crystal & case & theory & remark & maximum spin population on one MeO ligand (Hirshfeld) & Hirshfeld spin population on the dimethyl sulfide ligand \\
\hline
gaseous Zr(OMe)4(SMe2)⁻ & doublet, anion of: (dimethyl sulfide)tetramethoxozirconium & ωB97X-D3(BJ) & more diffuse functions might bind the anion more; the ion is at best metastable & 0.09 & 0.20 \\